Simulation summary

crystal & space group & method & remark & result \\
\hline
Co3Cu5 & P4/mmm & r²SCAN & the magnetic order is undecided & largest atomic moment 1.92 μB; magnetisation 0.69 T; size of the spin polarisation at Fermi level 37 %; lead of parallel spins over the best other order 0.0 meV per magnetic atom \\
CrMnFeC & Pna21 & r²SCAN & - & largest atomic moment 2.64 μB; magnetisation 0.81 T; size of the spin polarisation at Fermi level 5 % \\
Zr3V5Bi & Ama2 & r²SCAN & the magnetic order is undecided & largest atomic moment 1.46 μB; magnetisation 0.09 T; size of the spin polarisation at Fermi level 3 % \\
Ti5O8 & Cmc21 & r2SCAN+U & - & largest atomic moment 0.68 μB; magnetisation 0.00 T; lead of parallel spins over the best other order -3 meV per magnetic atom \\
YFeNi2Ge2 & P-3m1 & r²SCAN & - & largest atomic moment 3.04 μB; magnetisation 0.00 T; size of the spin polarisation at Fermi level 0.00 %; lead of parallel spins over the best other order -37.8 meV per magnetic atom \\
BaSr7Ti4Tc4O24 & P4/mmm & r²SCAN & - & largest atomic moment 1.43 μB; magnetisation 0.00 T; lead of parallel spins over the best other order -405 meV per magnetic atom \\
Al2NbVTe6 & P-1 & r2SCAN+rVV10 & - & largest atomic moment 2.14 μB; magnetisation 0.00 T; size of the spin polarisation at Fermi level 0.00 %; lead of parallel spins over the best other order -60 meV per magnetic atom \\
Ga2RuO6 & P4_2/mnm & r²SCAN & the magnetic order is undecided & largest atomic moment 1.08 μB; magnetisation 0.25 T; size of the spin polarisation at Fermi level 81 %; lead of parallel spins over the best other order 1 meV per magnetic atom \\
ErCoGe & P6_3mc & r²SCAN & 4f moments left out & largest atomic moment 1.59 μB; magnetisation 0.00 T; size of the spin polarisation at Fermi level 0.00 %; lead of parallel spins over the best other order -50 meV per magnetic atom \\
Ba5TbTe3 & P4/nmm & r²SCAN & 4f moments left out; the magnetic order is undecided & largest atomic moment 0.26 μB; magnetisation 0.02 T; size of the spin polarisation at Fermi level 1 % \\
BiRuO5 & P21 & r2SCAN+rVV10 & - & largest atomic moment 0.28 μB; magnetisation 0.00 T; lead of parallel spins over the best other order -32 meV per magnetic atom \\
ZnNi3O4 & P6_3/mmc & r2SCAN+U & - & largest atomic moment 1.66 μB; magnetisation 0.00 T; lead of parallel spins over the best other order -61 meV per magnetic atom \\
ScFe & C2/m & r²SCAN & the magnetic order is undecided & largest atomic moment 2.57 μB; magnetisation 0.58 T; size of the spin polarisation at Fermi level 2 %; lead of parallel spins over the best other order 2 meV per magnetic atom \\
CuPd2F6 & P2_1/c & r2SCAN+rVV10 & - & largest atomic moment 1.32 μB; magnetisation 0.00 T; lead of parallel spins over the best other order -64 meV per magnetic atom \\
K2Cu4Fe2S5 & Cmmm & r²SCAN & - & largest atomic moment 3.05 μB; magnetisation 0.00 T; size of the spin polarisation at Fermi level 0.00 %; lead of parallel spins over the best other order -104 meV per magnetic atom \\
Mn2Co12P7 & R-3 & r²SCAN & the magnetic order is undecided & largest atomic moment 2.82 μB; magnetisation 0.00 T; size of the spin polarisation at Fermi level 0.00 %; lead of parallel spins over the best other order -3 meV per magnetic atom \\